Simulation summary

According to r2SCAN, the Cl1 I1 Pb1(100) surface [P4/nmm] (14.2 Å thin film) has a conduction band minimum below the vacuum level of 3.66 eV.